a-InGaZnO4 (low density, 5.53 g/cc), hydroxyl's O at interstitial H (charge +1) | r2SCAN with half a core hole (remark: such values missed their lab check; a learned potential made the glass; some sites aren't minima in HSE06; some sites include a lasting rearrangement of the glass) | highest of 16 site-resolved oxygen K-edge absorption centroids (taken from 528 to 548 eV, spectra broadened by 1 eV and calibrated to the experimental ZnO peak) 540.59 eV | O K-edge NEXAFS centroid variability between sites (1 SD, n = 16) 0.21 eV | average defect-induced shift in the oxygen K-edge absorption onset over 16 sites, each referenced to the same atom without the defect 1.85 eV | defect-induced shift of the O K-edge XAS onset for the same atom (lowest of 16 sites) 1.25 eV | shift in the O K-edge onset energy relative to the same atom in the defect-free structure, highest value among 16 sites 2.42 eV | 1σ spread in the O K-edge onset shift across 16 sites 0.30 eV
non-crystalline SrTiO3, reaction Ti-O + H2O → Ti-OH + H-O of one molecule with one Ti-O bond, at one 1.76 Å bond picked for a low transition state, with the attacked Ti bonded to 5 O, and the leaving O to 1 Ti and 2 Sr at angles of 96° and 141° to the bond | r2SCAN+rVV10 (remark: barely checked against measurements; a learned potential made the glass; other bonds change too; probably about 0.2 eV too low, to judge by coupled cluster on molecules; the search is unsure in glasses with a metal; includes the molecule's move from another atom, where it may react more easily; the attacked bond doesn't fully break) | activation energy relative to the molecule's lowest-energy state next to the bond 0.14 eV
OH-terminated amorphous Al2O3 (7.2 OH nm⁻²), Cl atom (in C3H7Cl2Si; bonded to Si; one of 2 alike) of reacted Si(nPr)Cl3 (split into C3H7Cl2Si (on O) and Cl (with no bond to the surface)), coverage 0.90 per nm² | PBEsol ΔSCF on r2SCAN+rVV10 geometries (remark: not checked against measurements; one small patch, and a learned potential made the glass; the surface is metastable, as it has a lower form; other products may be lower) | core-level Cl 2p3/2 binding-energy shift (relative to Cl bonded to Si in gaseous Si(nPr)Cl3) -0.93 eV
adsorbed HCHO on Ir(211) | RPBE//rev-vdW-DF2 (remark: the same calculation in rev-vdW-DF2 missed its lab check) | adsorption energy ΔE_ads (exothermic negative) -1.19 eV | formation energy referenced to gas-phase CH4, H2O and H2 1.18 eV